{"formula": "a-InGaZnO4", "case": "O atom (bonded to 2 In, 1 Ga and 1 Zn at 1.93 to 2.34 Å), no defects, quench #1", "xc": "LAK on r²SCAN geometries", "remark": "such values missed their lab check; a learned potential made the glass", "nuclear quadrupole coupling constant C_Q of ¹⁷O [MHz]": 4.63}